First-principles data

The (001) surface plane of CdZnSe2 (Pnma) (Se termination above Cd, from the bulk band edges) was studied in r2SCAN+rVV10, where its ionization potential (IP) equals 5.70 eV.
Within HSE06 hybrid DFT, the (203) surface plane of Ta2O5 (Pmma) (2 O termination above TaO2, from the bulk band edges) is found to have an ionization potential (IP) of 7.19 eV.
Within HSE06 hybrid DFT, the (100) surface plane of Ba6ZrO8 (Fm-3m) (Ba2ZrO4 termination above O, from the bulk band edges) is found to have an ionization potential (IP) of 4.64 eV.
The (110) surface plane of AgHg2InS4 (I-42m) (AgInS2 termination above Hg2S2, from the bulk band edges) was studied in HSE06 hybrid DFT, where its ionization potential (IP) equals 6.04 eV.
Within r2SCAN+rVV10, the (110) surface plane of Ag2InGaTe4 (I-4) (Te termination above AgIn, from the bulk band edges) is found to have an ionization potential (IP) of 5.17 eV.
The (10-1) surface plane of Sc2GeO5 (C2/c) (O termination above ScO, from the bulk band edges) was studied in r2SCAN meta-GGA, where its ionization potential (IP) equals 7.94 eV.
The (110) surface plane of Ag2SnTe2Se (Cmc2_1) (SnTeSe termination above Ag, from the bulk band edges) was studied in r2SCAN+rVV10, where its ionization potential (IP) equals 5.21 eV.
Measurements on PbS (Fm-3m) find an ionisation energy of 5 eV (photoemission threshold). Within r2SCAN+rVV10, the (210) surface plane of galena (PbS) (a half layer of PbS termination above PbS, from the bulk band edges) is found to have an ionization potential (IP) of 4.36 eV.